First-principles data

BaSrZrSnO6 (Pmmm)
functional: GGA-PBE
remark: doubtful
hole mass (harmonic mean over directions): 1.185 m_e

monoclinic SnGe2N4 (P21/m)
functional: DFT-LDA
remark: doubtful
hole mass (harmonic mean over directions): 1.688 m_e

monoclinic Sr2HfZrS5O (Cm)
functional: BLYP
hole mass (harmonic mean over directions): 0.396 m_e

orthorhombic Al2B4PN5 (C222)
functional: GGA-PBEsol
hole mass (harmonic mean over directions): 0.651 m_e
energy of mixing from AlB2N3 and AlB2P3 in the I-4m2 structure: 164.4 meV/atom

tetragonal Ag4TiS4 (I-42m)
functional: GGA-PBE
hole mass (harmonic mean over directions): 1.280 m_e

triclinic Cs2Na2SiO4 (P-1)
functional: GGA-PBEsol
remark: doubtful
hole mass (harmonic mean over directions): 6.914 m_e

monoclinic Zn8Se2Te5S (Pm)
functional: GGA-PBE
hole mass (harmonic mean over directions): 0.193 m_e
energy of mixing from Zn4SeTe3 and Zn4SeS3 in the R3m structure: 18.53 meV/atom

rhombohedral GeSiO3 (R-3), nanosheet, layer number N = 1
functional: DFT-LDA
hole mass (harmonic mean over directions): 1.614 m_e

SnPtS4 (P2/m)
functional: rev-vdW-DF2
hole mass (harmonic mean over directions): 0.451 m_e
shear modulus (Hill average): 28.77 GPa
Young's modulus (Hill average): 70.93 GPa
Poisson's ratio (Hill average): 0.233

monoclinic GaAlIn3Sb5 (Cm)
functional: r²SCAN
hole mass (harmonic mean over directions): 0.064 m_e
energy of mixing from GaAl4Sb5 and GaIn4Sb5 in the Imm2 structure: 2.332 meV/atom

monoclinic Al4In2P2As3Sb (Cm)
functional: GGA-PBE
hole mass (harmonic mean over directions): 0.199 m_e

monoclinic Li2N2S3O3 (C2)
functional: revPBE+D3(BJ)
remark: doubtful
hole mass (harmonic mean over directions): 1.673 m_e

rhombohedral NaTaO3 (sodium metatantalate) (R-3)
functional: PW91
remark: doubtful
hole mass (harmonic mean over directions): 2.461 m_e

WMo3Te3S2Se3 (Pm)
functional: DFT-LDA
hole mass (harmonic mean over directions): 1.243 m_e

monoclinic HfZrSnGeO8 (Pm)
functional: GGA-PBE
hole mass (harmonic mean over directions): 1.817 m_e
energy of mixing from HfSn2GeO8 and HfZr2GeO8 in the P2/m structure: -1.066 meV/atom

rhombohedral In2Al3As4Sb (R3m)
functional: GGA-PBEsol
remark: doubtful: the gap is so narrow that the bands may be inverted
hole mass (harmonic mean over directions): 0.131 m_e

trigonal Ba2SrTi3O9 (P-3m1)
functional: GGA-PBE
remark: doubtful
hole mass (harmonic mean over directions): 1.149 m_e

monoclinic SnGeSi6C8 (Cm)
functional: PBE+rVV10L
hole mass (harmonic mean over directions): 0.544 m_e

hexagonal Sb2Ge3O9 (P63/m)
functional: rev-vdW-DF2
hole mass (harmonic mean over directions): 1.585 m_e

HfGeSi4N8 (R3m)
functional: GGA-PBEsol
hole mass (harmonic mean over directions): 0.677 m_e

monoclinic PbCdI4 (P2/m)
functional: MS2
remark: doubtful
hole mass (harmonic mean over directions): 1.081 m_e

cubic In3GaP4 (P-43m)
functional: WC
hole mass (harmonic mean over directions): 0.141 m_e

monoclinic Sc3In2AlN6 (P2/m)
functional: GGA-PBEsol
hole mass (harmonic mean over directions): 0.281 m_e
energy of mixing from Sc5AlN6 and In5AlN6 in the P2/m structure: 38.88 meV/atom

monoclinic Zn6SeSTe4 (C2)
functional: GGA-PBEsol
hole mass (harmonic mean over directions): 0.216 m_e
energy of mixing from Zn3SeTe2 and Zn3STe2 in the C222 structure: 0.026 meV/atom

monoclinic ScInGa2Al2N6 (Cm)
functional: GGA-PBEsol
hole mass (harmonic mean over directions): 1.411 m_e
energy of mixing from ScGa3Al2N6 and ScIn3Al2N6 in the Cm structure: 19.12 meV/atom

rhombohedral Al2AsSb (R3m)
functional: GGA-PBE
hole mass (harmonic mean over directions): 0.179 m_e
shear modulus (Hill average): 33.07 GPa
Young's modulus (Hill average): 82.93 GPa
elastic constant C11: 104.7 GPa
elastic constant C12: 33.30 GPa

rhombohedral CdInAlO4 (R3m)
functional: GGA-PBE
hole mass (harmonic mean over directions): 2.965 m_e
shear modulus (Hill average): 40.48 GPa
Young's modulus (Hill average): 111.2 GPa
elastic constant C11: 199.6 GPa
elastic constant C12: 106.1 GPa

monoclinic Bi2TeSe2 (C2/m), nanosheet, layer number N = 1
functional: PBE+D4
hole mass (harmonic mean over directions): 0.389 m_e

trigonal GeSnSi2O8 (P3)
functional: LAK
remark: doubtful
hole mass (harmonic mean over directions): 3.073 m_e

cubic ScGaAl6N8 (F-43m)
functional: revPBE
remark: doubtful
hole mass (harmonic mean over directions): 3.206 m_e

orthorhombic NaLiCu2O2 (Immm)
functional: PBEsol+U
hole mass (harmonic mean over directions): 3.889 m_e

SiGe2S6 (C2)
functional: GGA-PBE
remark: doubtful
hole mass (harmonic mean over directions): 0.989 m_e